[PBEsol on r2SCAN geometries] interstitial Rh in amorphous AlN, charge state q = -1, electron chemical potential at midgap, average over the cells' most stable sites (remark: not checked against measurements; a learned potential made the glass): insertion energy relative to bulk Rh = 1.61 eV, solution energy (atomic Rh reference) = -5.06 eV
[r2SCAN+rVV10 on r2SCAN geometries] interstitial Co in amorphous HfAl2O5, charge state q = +2, electron chemical potential at midgap, average over the cells' most stable sites (remark: not checked against measurements; a learned potential made the glass): insertion energy relative to bulk Co = 0.39 eV, solution energy (atomic Co reference) = -4.50 eV
[optB86b-vdW on r2SCAN geometries] AlOs (Pm-3m, #221), Sn(Os), element-rich limits at μi = μi(pure element) or where a vacancy formation energy reaches zero, other compounds neglected (remark: not checked against measurements): heat of solution of bulk tin at the Os-rich limit = 1.35 eV, heat of solution of bulk tin at the Al-rich limit = 0.61 eV
[r2SCAN] ZrSi2 (Cmcm), Y on Si's site, the lowest of the inequivalent sites, rich limits set by the pure elements or spontaneous vacancies, ignoring other compounds (remark: not checked against measurements): heat of solution of bulk yttrium at the Zr-rich limit = 1.17 eV, heat of solution of bulk yttrium at the Si-rich limit = 1.96 eV